Calculated properties

Rb2ScInO4 in R-3m by DFT (r2SCAN) → density 5.43 g/cm³, energy above competing phases 6 meV/atom, cohesive energy 4.74 eV/atom
BaPt2P4 in I4/mmm by DFT (r2SCAN) → density 7.80 g/cm³, energy above competing phases 182 meV/atom, states at Fermi level 0.33 per eV per atom
ZnSeO3 (zinc selenite) in Pnma by r2SCAN+rVV10 → density 5.67 g/cm³, energy above competing phases 23 meV/atom, cohesive energy 3.80 eV/atom [experimental value: ZnSeO3 (α): density 3.94 g/cm³]
K6HCl3 in R3m by r2SCAN+rVV10 → density 1.55 g/cm³, energy above competing phases 33 meV/atom, cohesive energy 2.58 eV/atom, states at Fermi level 0.16 per eV per atom
YAlSe3 in Pm by r2SCAN+rVV10 → density 4.22 g/cm³, energy above competing phases 25 meV/atom, cohesive energy 4.81 eV/atom
Pt4Sn3Sb2Se3 in R3 by DFT (r2SCAN) → density 10.38 g/cm³, energy above competing phases 14 meV/atom, cohesive energy 4.36 eV/atom
TlSbO3 in P-31c by DFT (r2SCAN) → density 6.79 g/cm³, energy above competing phases -101 meV/atom, cohesive energy 4.03 eV/atom
wurtzite lithium chloride by DFT (r2SCAN) → density 1.72 g/cm³, energy above competing phases -2016 meV/atom, cohesive energy 3.51 eV/atom [experimental value: LiCl (Fm-3m): density 2.068 g/cm³ (single crystal, 295 K), cohesive energy 682 kJ/mol (heats of formation)]
CsAlCl4 (cesium tetrachloroaluminate) in Pnma by r2SCAN+rVV10 → density 2.69 g/cm³, energy above competing phases -51 meV/atom, cohesive energy 3.77 eV/atom
TcIrAl2 in Fm-3m by DFT (r2SCAN) → density 10.51 g/cm³, energy above competing phases 81 meV/atom, cohesive energy 5.84 eV/atom, states at Fermi level 0.80 per eV per atom
α-osmium tetraphosphide in P21/c by DFT (r2SCAN) → density 6.72 g/cm³, energy above competing phases 17 meV/atom, cohesive energy 4.78 eV/atom [experimental value: density 6.78 g/cm³ (r (CdP4 type), 298 K, X-ray density)]
CoRuAl2 in Fm-3m by DFT (r2SCAN) → density 7.17 g/cm³, energy above competing phases -14 meV/atom, cohesive energy 5.19 eV/atom, states at Fermi level 0.28 per eV per atom